YRh₃Sn₂ (No. 183) | DFT-PBEsol | resistivity times mean free path, ρλ (in the basal plane): 37.62 10⁻¹⁶ Ω m² | resistivity times mean free path, ρλ (along c): 10.08 10⁻¹⁶ Ω m² | Poisson's ratio (Hill average): 0.275 | longitudinal speed of sound in a polycrystal: 5.039 km/s | transverse speed of sound in a polycrystal: 2.807 km/s | elastic Debye temperature: 346.9 K
Rh₃Pt (No. 139) | DFT-r2SCAN | resistivity times mean free path, ρλ (in the basal plane): 3.523 10⁻¹⁶ Ω m² | resistivity times mean free path, ρλ (along c): 3.981 10⁻¹⁶ Ω m²
Zr₂ZnGe (No. 123) | DFT-r2SCAN | resistivity times mean free path, ρλ (in the basal plane): 8.201 10⁻¹⁶ Ω m² | resistivity times mean free path, ρλ (along c): 23.98 10⁻¹⁶ Ω m²
LaAuCuGa (No. 160), on the lattice of LaNiCuGa | DFT-PBEsol | resistivity times mean free path, ρλ (in the basal plane): 9.932 10⁻¹⁶ Ω m² | resistivity times mean free path, ρλ (along c): 20.69 10⁻¹⁶ Ω m²
LaPt₃Cu₂ (No. 191) | DFT-PBEsol | resistivity times mean free path, ρλ (in the basal plane): 16.69 10⁻¹⁶ Ω m² | resistivity times mean free path, ρλ (along c): 10.70 10⁻¹⁶ Ω m² | Poisson's ratio (Hill average): 0.308 | longitudinal speed of sound in a polycrystal: 4.463 km/s | transverse speed of sound in a polycrystal: 2.349 km/s | elastic Debye temperature: 304.3 K
PtPdCuSn (No. 119) | DFT-r2SCAN | resistivity times mean free path, ρλ (in the basal plane): 14.34 10⁻¹⁶ Ω m² | resistivity times mean free path, ρλ (along c): 7.276 10⁻¹⁶ Ω m²
La2PdGa (P4/mmm) | DFT-r2SCAN | resistivity times mean free path, ρλ (in the basal plane): 20.00 10⁻¹⁶ Ω m² | resistivity times mean free path, ρλ (along c): 24.77 10⁻¹⁶ Ω m²
Hf₂ZrAg (No. 123) | DFT-r2SCAN | resistivity times mean free path, ρλ (in the basal plane): 15.70 10⁻¹⁶ Ω m² | resistivity times mean free path, ρλ (along c): 25.01 10⁻¹⁶ Ω m²
SrCa₂AuN (No. 123) | DFT-PBEsol | resistivity times mean free path, ρλ (in the basal plane): 23.02 10⁻¹⁶ Ω m² | resistivity times mean free path, ρλ (along c): 23.01 10⁻¹⁶ Ω m² | Poisson's ratio (Hill average): 0.262 | longitudinal speed of sound in a polycrystal: 4.194 km/s | transverse speed of sound in a polycrystal: 2.382 km/s | elastic Debye temperature: 276.1 K
Ir₂CuAl (No. 99) | DFT-r2SCAN | resistivity times mean free path, ρλ (in the basal plane): 6.527 10⁻¹⁶ Ω m² | resistivity times mean free path, ρλ (along c): 43.47 10⁻¹⁶ Ω m²
Ti₂V₂Ir (No. 139) | DFT-PBEsol | resistivity times mean free path, ρλ (in the basal plane): 6.501 10⁻¹⁶ Ω m² | resistivity times mean free path, ρλ (along c): 23.59 10⁻¹⁶ Ω m² | Poisson's ratio (Hill average): 0.325 | longitudinal speed of sound in a polycrystal: 5.726 km/s | transverse speed of sound in a polycrystal: 2.915 km/s | elastic Debye temperature: 402.2 K
GaWCN (No. 156) | DFT-r2SCAN | resistivity times mean free path, ρλ (in the basal plane): 21.38 10⁻¹⁶ Ω m² | resistivity times mean free path, ρλ (along c): 24.64 10⁻¹⁶ Ω m²